Task: estimate the r²SCAN+rVV10 result for Sb(HF2)F4 [No. 12].
Answer: electrons per atom (filled shells, Sb 5s) 0.6, band centre from the valence band top (filled shells, Sb 5s) -7.23 eV, electrons per atom (filled shells, Sb 5p) 0.8, band centre from the valence band top (filled shells, Sb 5p) -3.90 eV, electrons per atom (filled shells, H 1s) 0.3 and band centre from the valence band top (filled shells, H 1s) -7.31 eV

Q: What does DFT-r2SCAN give for Zr2PdZn2 [No. 127]?
A: The electrons per atom (filled shells, Zr 4d) is 3.3, the band centre from the Fermi level (filled shells, Zr 4d) is -1.62 eV, the electrons per atom (filled shells, Pd 4d) is 9.3, the band centre from the Fermi level (filled shells, Pd 4d) is -3.10 eV, the electrons per atom (filled shells, Zn 3d) is 9.9 and the band centre from the Fermi level (filled shells, Zn 3d) is -7.20 eV.

Task: estimate the DFT-r2SCAN result for Gd3TaO7 [No. 63].
Answer: electrons per atom (filled shells, O 2p) 4.9 and band centre from the valence band top (filled shells, O 2p) -2.27 eV

Task: estimate the DFT-r2SCAN result for Ga2SeS2 [Cc].
Answer: electrons per atom (filled shells, Ga 4s) 1.0, band centre from the valence band top (filled shells, Ga 4s) -7.44 eV, electrons per atom (filled shells, Ga 4p) 1.7, electrons per atom (filled shells, Se 4p) 4.4, band centre from the valence band top (filled shells, Se 4p) -2.61 eV and electrons per atom (filled shells, S 3p) 4.6

Q: What does r²SCAN+rVV10 give for CsTlSeO4 [No. 82]?
A: The electrons per atom (filled shells, Cs 5p) is 6.0, the band centre from the valence band top (filled shells, Cs 5p) is -6.53 eV, the electrons per atom (filled shells, Tl 6s) is 1.9, the band centre from the valence band top (filled shells, Tl 6s) is -2.45 eV, the electrons per atom (filled shells, Tl 6p) is 0.5 and the band centre from the valence band top (filled shells, Tl 6p) is -3.09 eV.

Q: What does r²SCAN+rVV10 give for Sr2SnGeN [No. 11]?
A: The electrons per atom (filled shells, Sn 5s) is 1.6, the band centre from the Fermi level (filled shells, Sn 5s) is -7.32 eV, the electrons per atom (filled shells, Sn 5p) is 3.3, the band centre from the Fermi level (filled shells, Sn 5p) is -2.31 eV, the electrons per atom (filled shells, Ge 4s) is 1.3 and the band centre from the Fermi level (filled shells, Ge 4s) is -9.06 eV.

Task: estimate the DFT-r2SCAN result for WRu3 [No. 139].
Answer: electrons per atom (filled shells, W 5d) 4.7, band centre from the Fermi level (filled shells, W 5d) -3.21 eV, electrons per atom (filled shells, Ru 4d) 7.2 and band centre from the Fermi level (filled shells, Ru 4d) -2.95 eV

Task: estimate the DFT-r2SCAN result for Sr2Au4GaAl3 [No. 115].
Answer: electrons per atom (filled shells, Al 3p) 2.5 and band centre from the Fermi level (filled shells, Al 3p) -2.98 eV

Q: What does DFT-r2SCAN give for Hf5CuSb3 [No. 193]?
A: The electrons per atom (filled shells, Sb 5p) is 3.5 and the band centre from the Fermi level (filled shells, Sb 5p) is -4.13 eV.

Q: What does DFT-r2SCAN give for Ta6InSb [No. 200]?
A: The electrons per atom (filled shells, Sb 5s) is 1.4, the band centre from the Fermi level (filled shells, Sb 5s) is -10.88 eV, the electrons per atom (filled shells, Sb 5p) is 3.4 and the band centre from the Fermi level (filled shells, Sb 5p) is -4.50 eV.

Q: What does r²SCAN+rVV10 give for K2Cu2Te5 [No. 63]?
A: The electrons per atom (filled shells, Te 5p) is 4.5 and the band centre from the Fermi level (filled shells, Te 5p) is -2.84 eV.

Q: What does DFT-r2SCAN give for TiMoGa [I4/mmm]?
A: The electrons per atom (filled shells, Ga 4p) is 2.5 and the band centre from the Fermi level (filled shells, Ga 4p) is -2.53 eV.

Q: What does DFT-r2SCAN give for Rb5Tl3O [No. 63]?
A: The electrons per atom (filled shells, Rb 4p) is 5.9, the band centre from the valence band top (filled shells, Rb 4p) is -12.68 eV, the electrons per atom (filled shells, Tl 6s) is 1.5, the band centre from the valence band top (filled shells, Tl 6s) is -5.73 eV, the electrons per atom (filled shells, Tl 6p) is 2.0 and the band centre from the valence band top (filled shells, Tl 6p) is -1.26 eV.

Q: What does DFT-r2SCAN give for YPt5Al2 [No. 139]?
A: The electrons per atom (filled shells, Y 4d) is 2.1, the band centre from the Fermi level (filled shells, Y 4d) is -3.59 eV, the electrons per atom (filled shells, Pt 5d) is 9.0, the band centre from the Fermi level (filled shells, Pt 5d) is -3.81 eV, the electrons per atom (filled shells, Al 3p) is 2.2 and the band centre from the Fermi level (filled shells, Al 3p) is -5.27 eV.

Q: What does r²SCAN+rVV10 give for Sr6Ge2ON [P21/c]?
A: The electrons per atom (filled shells, N 2p) is 4.9 and the band centre from the Fermi level (filled shells, N 2p) is -1.03 eV.

Task: estimate the DFT-r2SCAN result for Ca3PtCu3 [No. 12].
Answer: electrons per atom (filled shells, Pt 5d) 9.5, band centre from the Fermi level (filled shells, Pt 5d) -3.06 eV, electrons per atom (filled shells, Cu 3d) 9.8 and band centre from the Fermi level (filled shells, Cu 3d) -2.90 eV

Task: estimate the DFT-r2SCAN result for Ba4YCu3O9 [Pm-3n].
Answer: electrons per atom (filled shells, Ba 5p) 5.9, band centre from the Fermi level (filled shells, Ba 5p) -11.61 eV, electrons per atom (filled shells, Y 4d) 1.4, band centre from the Fermi level (filled shells, Y 4d) -3.44 eV, electrons per atom (filled shells, Cu 3d) 9.2 and band centre from the Fermi level (filled shells, Cu 3d) -3.06 eV

Task: estimate the DFT-r2SCAN result for Y5Si2As2 [No. 64].
Answer: electrons per atom (filled shells, Y 4d) 2.1, band centre from the Fermi level (filled shells, Y 4d) -2.55 eV, electrons per atom (filled shells, Si 3p) 3.1, band centre from the Fermi level (filled shells, Si 3p) -2.54 eV, electrons per atom (filled shells, As 4s) 1.5 and band centre from the Fermi level (filled shells, As 4s) -11.23 eV

Task: estimate the r²SCAN+rVV10 result for C12H8Ag2FeN8 [No. 15].
Answer: electrons per atom (filled shells, N 2p) 3.4, band centre from the valence band top (filled shells, N 2p) -5.04 eV, electrons per atom (filled shells, H 1s) 0.6 and band centre from the valence band top (filled shells, H 1s) -7.09 eV

Q: What does DFT-r2SCAN give for BaNi2Ga [No. 194]?
A: The electrons per atom (filled shells, Ga 4p) is 2.9 and the band centre from the Fermi level (filled shells, Ga 4p) is -2.74 eV.

Task: estimate the DFT-r2SCAN result for Ba7Ta3O15 [No. 1].
Answer: electrons per atom (filled shells, Ba 5p) 5.9, band centre from the valence band top (filled shells, Ba 5p) -10.69 eV, electrons per atom (filled shells, Ta 5d) 2.5, band centre from the valence band top (filled shells, Ta 5d) -3.07 eV, electrons per atom (filled shells, O 2p) 5.1 and band centre from the valence band top (filled shells, O 2p) -1.76 eV

Q: What does r²SCAN+rVV10 give for FeZnSb6 [No. 12]?
A: The electrons per atom (filled shells, Fe 3d) is 7.0, the band centre from the Fermi level (filled shells, Fe 3d) is -1.84 eV, the electrons per atom (filled shells, Zn 3d) is 9.9, the band centre from the Fermi level (filled shells, Zn 3d) is -7.64 eV, the electrons per atom (filled shells, Sb 5s) is 1.8 and the band centre from the Fermi level (filled shells, Sb 5s) is -9.36 eV.

Task: estimate the r²SCAN+rVV10 result for Cs2KBi2Cl9 [No. 150].
Answer: electrons per atom (filled shells, Bi 6p) 1.9, electrons per atom (filled shells, Cl 3p) 5.5 and band centre from the valence band top (filled shells, Cl 3p) -1.86 eV

Task: estimate the DFT-r2SCAN result for Mg14ZrCu [No. 38].
Answer: electrons per atom (filled shells, Zr 4d) 3.9, band centre from the Fermi level (filled shells, Zr 4d) -1.14 eV, electrons per atom (filled shells, Cu 3d) 9.8 and band centre from the Fermi level (filled shells, Cu 3d) -2.83 eV